DFT results

| compound | symmetry | system | functional | remark | result |
|---|---|---|---|---|---|
| TaLiS₃ | No. 62 | +2% (010) biaxial strain | PET-OMAD-S (machine-learned potential) | - | strain energy Es 4.107 meV per atom; average in-plane stress (tensile positive) 1.901 GPa |
| SrPdCu4 | P-6m2 | +1.5% biaxial strain in the (0001) plane, other dimensions held | r2SCAN meta-GGA | - | strain energy Es 4.029 meV per atom; average in-plane stress (tensile positive) 2.845 GPa |
| Sn₄ZnAlIn₄Mg₂ | No. 23 | -0.5% (010) biaxial strain | PET-MAD-S 1.6 (machine-learned potential) | - | strain energy Es 0.179 meV per atom; average in-plane stress (tensile positive) -0.241 GPa |
| Ga₇N₂P₅ | No. 119 | uniaxially strained by +2.25% along [001], zero transverse strain | PET-OMat-S (machine-learned potential) | - | strain energy Es 3.851 meV per atom; σ (uniaxial, tension positive) 3.004 GPa |
| ordered Si₀.₅Sn₀.₅ | No. 91 | +5.4% shear, axes [100] and [001] | rVV10 | - | strain energy Es 8.938 meV per atom; τ_shear 1.923 GPa |
| ordered Zn₀.₂Cd₀.₂Hg₀.₆S₀.₄Te₀.₆ | No. 6 | -0.5% (001) biaxial strain | Stillinger-Weber (force field) | - | strain energy Es 0.344 meV per atom; average in-plane stress (tensile positive) -0.392 GPa |
| Zn₂Ag₂Sr₃P₄ | No. 164 | +2.4% (101̄0) biaxial strain | PET-OMat-S (machine-learned potential) | - | strain energy Es 9.016 meV per atom; average in-plane stress (tensile positive) 2.510 GPa |
| C₄H₁₀N₄O₂ | No. 14 | +5.4% shear, axes [010] and [001] | PET-MAD-S 1.6+D3(BJ) (machine-learned potential) | - | strain energy Es 0.594 meV per atom; τ_shear 0.465 GPa |
| CuGaSi2O6 | R3 | +1% biaxial strain in the (0001) plane | DFT-LDA | - | strain energy Es 2.716 meV per atom; average in-plane stress (tensile positive) 5.318 GPa |
| Al₆Ni₅ | No. 71 | +2% (001) biaxial strain | PET-OMat-S (machine-learned potential) | - | strain energy Es 8.236 meV per atom; average in-plane stress (tensile positive) 4.922 GPa |
| LiCo₂Zr₂ | No. 71 | -3% [010] uniaxial strain | PET-OMat-S (machine-learned potential) | - | strain energy Es 4.780 meV per atom; σ (uniaxial, tension positive) -3.317 GPa |
| α-PbO2 | Pbcn | -2.4% uniaxial strain along [100] | BEEF-vdW | - | strain energy Es 1.916 meV per atom; σ (uniaxial, tension positive) -1.667 GPa |
| GaFe₄Ti₃ | No. 123 | +4.5% biaxial (001) strain at constant perpendicular cell length | PET-OMat-S (machine-learned potential) | - | strain energy Es 58.80 meV per atom; average in-plane stress (tensile positive) 15.14 GPa |
| FePt3 | I4/mmm | +1.5% biaxial strain in the (001) plane, other dimensions held | HSE12s | doubtful | strain energy Es 10.35 meV per atom; average in-plane stress (tensile positive) 7.185 GPa |
| vysotskite (PdS) | P42/m | +2.4% uniaxial strain along [100], other dimensions held | SevenNet-l3i5 (machine-learned potential) | - | strain energy Es 4.002 meV per atom; σ (uniaxial, tension positive) 2.961 GPa |
| InAl5P3Sb3 | P3m1 | +1.6% biaxial strain in the (0001) plane, other dimensions held | PET-OMat-S (machine-learned potential) | - | strain energy Es 5.240 meV per atom; average in-plane stress (tensile positive) 1.952 GPa |
| Pb7SnSe8 | Fm-3m | +1% biaxial strain in the (001) plane, other dimensions held | GFN1-xTB (tight binding) | - | strain energy Es 4.424 meV per atom; average in-plane stress (tensile positive) 2.732 GPa |
| L10 NiFe | P4/mmm | +6.75% shear strain between [001] and [110] | EAM (force field) | - | strain energy Es 48.41 meV per atom; τ_shear 21.94 GPa |
| MgTe | F-43m | -0.5% biaxial strain in the (110) plane | DFT (PBEsol) | - | strain energy Es 0.296 meV per atom; average in-plane stress (tensile positive) -0.276 GPa |
| WNb₅C₃N₃ | No. 156 | -0.75% (101̄0) biaxial strain | PET-OMAD-S (machine-learned potential) | - | strain energy Es 2.307 meV per atom; average in-plane stress (tensile positive) -4.740 GPa |
| CuTa2O6 | P42/mnm | -4.5% uniaxial strain along [110] | PET-OMat-S (machine-learned potential) | - | strain energy Es 12.18 meV per atom; σ (uniaxial, tension positive) -9.482 GPa |
| V₅Ba₅O₁₄ | No. 164 | +1% (0001) biaxial strain | PET-OMat-S (machine-learned potential) | - | strain energy Es 1.755 meV per atom; average in-plane stress (tensile positive) 1.806 GPa |
| LaAuSbBi | No. 25 | -2% [001] uniaxial strain | PET-OMAD-S (machine-learned potential) | - | strain energy Es 1.560 meV per atom; σ (uniaxial, tension positive) -0.948 GPa |
| cubic indium sesquioxide | - | -0.75% (111) biaxial strain | DFT (PBEsol) | - | strain energy Es 1.217 meV per atom; average in-plane stress (tensile positive) -1.865 GPa |